Calculated properties

A free-standing 2D crystal of HfTaTi2Se8 (C2/m) (layer count 1) was studied in r2SCAN+D3(BJ), where its cleavage energy Ecl equals 0.40 J/m².
The V_{S}^{0} defect (site 1 of 3) in Pb4Sn2S3Se3 (Pmm2) (24 atoms/cell) was studied in PBE0 (remark: doubtful: the k-mesh, or the interpolation on it, may be too coarse), where its theoretical largest spacing between adjacent energy levels near the Fermi level equals 0.646 eV and its theoretical ε(lowest unoccupied) − ε(highest occupied) equals 0.646 eV.
Within HSE06, ZrIrGa2(001) (Cmcm) (film thickness 12.8 Å) (remark: doubtful: it includes the strain energy of another functional's geometry) is found to have a surface energy γ of 1.77 J/m².
Within PBEsol, the Si_{Ge}^{0} defect (site 2 of 5) in Ge5Si4C (Imm2) (50 atoms/cell) is found to have a density of states within about 0.4 eV of the Fermi energy of 0.099 states/eV per atom.
The (010) surface of Na5InO4 (Pmmn) (7.6 Å film) was studied in r2SCAN, where its theoretical energy gap equals 1.78 eV.
SrAuAs(11-20) (P-6m2) (film thickness 11.0 Å) was studied in HSE06, where its theoretical energy gap equals 0.00 eV.
Within r2SCAN, CoNi5S8 (F-43m) is found to have a density of states within about 0.4 eV of the Fermi energy of 0.537 states/eV per atom.
The Pb_{Sn} defect in Ti6PtSn2 (P-62m) (1 out of 6) was studied in r2SCAN, where its density of states within about 0.4 eV of the Fermi energy equals 0.979 states/eV per atom.
Sn3GeSi2(010) (Cm) (H-capped slab of thickness 4.2 Å) was studied in HISS, where its theoretical smallest valence-to-conduction band gap at the same k-point equals 2.786 eV.
Li2AgPSe4 (I-42m) was studied in r2SCAN (remark: doubtful), where its electron effective mass m* equals 0.50 m_0.
Ta4CoP (P4/mcc) was studied in HSE06, where its density of states within about 0.4 eV of the Fermi energy equals 0.428 states/eV per atom.
Within HSE06, MnCoPt2Ni2(001) (P2/m) (film thickness 19.0 Å) is found to have a density of states within about 0.2 eV of the Fermi energy of 0.230 states/eV per atom, a spin polarisation near the Fermi level of -15.94 % and a largest local spin magnetic moment μ_spin of 4.026 μ_B.
Se substituting for S (site 3 of 7) in Hf2Zr2S7Te (Pm) (1 in 14) was studied in r2SCAN, where its density of states within about 0.4 eV of the Fermi energy equals 0.134 states/eV per atom.
Within LDA, the Bi_{Pb} defect in CsPbBr3 (R-3c) (1 out of 6) (remark: doubtful: it includes the strain energy of another functional's geometry) is found to have a substitutional energy of 1.63 eV.
AgAlSeS (I212121) was studied in GAM (remark: doubtful: the cell is unstable against strain in DFT), where its Voigt–Reuss–Hill shear modulus equals 19.63 GPa, its isotropic Young's modulus in the Voigt–Reuss–Hill (VRH) scheme equals 51.66 GPa, its Voigt-Reuss-Hill Poisson ratio ν_VRH equals 0.316, its speed of sound (longitudinal, polycrystalline) equals 4.183 km/s, its shear sound speed (polycrystalline) equals 2.170 km/s and its Debye characteristic temperature from elastic data equals 249.0 K.
The Hg_{In} defect in ordered In0.5Ga0.5Sb (C222) (1 out of 8) was studied in OFR2 (remark: doubtful: it includes the strain energy of another functional's geometry), where its substitutional energy equals 0.19 eV.
The (100) surface of SrAuCuGe2 (I-4m2) (8.7 Å film) was studied in LDA (remark: doubtful: it includes the strain energy of another functional's geometry), where its surface energy γ equals 1.22 J/m².
Within LAK, MoWNi4Si6 (Pm) is found to have a theoretical energy gap of 0.00 eV.
V4Au2CN (P-3m1) was studied in HSE06, where its theoretical energy gap equals 0.00 eV.
Within r2SCAN, a neutral P vacancy (next to 3 B) in Ga2B3P5 (Imm2) (30-atom cell) is found to have a theoretical ε(lowest unoccupied) − ε(highest occupied) of 0.000 eV.
Within r2SCAN, the V_{Ni}^{0} defect (next to 3 Hf, 4 Si and 1 Ti) in HfTiNi2Si2 (R3m) (24 atoms/cell) is found to have a mean outward NN displacement Δr around the defect of -0.066 Å and a maximum change in position of a host atom of 0.245 Å.
MgHg2SSe2(100) (Cmc2_1) (film thickness 12.7 Å) was studied in HSE06, where its surface energy γ equals 0.14 J/m².
Within optPBE-vdW, a (10-10)-oriented film of TiCr2 (t ≈ 8 Å, outermost Cr atoms replaced with Mn) is found to have an E_vac − EF of 4.23 eV.
Pt2Cu3Al2 (R3m) was studied in EAM (force field) (remark: doubtful: it relaxed to a cell whose proportions differ from the given one's by over 8%), where its mean atomic volume equals 13.7 Å³/atom.